When an α-In2Se3-type monolayer of Ga2Se3 at the transition state of uniform reversal with its dipole opposite to the polar form's (the polar form is taken with its fourfold metal below and sixfold above, in an applied vertical field D/ε0, positive upward, atoms held fixed) is calculated with LDA (remark: not checked against measurements), the E − E_polar at 2 V/nm is 74.48 meV per 5-atom cell.

When an α-In2Se3-type monolayer of In2S3 at the transition state of uniform reversal with its dipole opposite to the polar form's (the polar form is taken with its fourfold metal below and sixfold above, in an applied vertical field D/ε0, positive upward, atoms held fixed) is calculated with LDA (remark: not checked against measurements), the E − E_polar at 2 V/nm is 23.16 meV per 5-atom cell.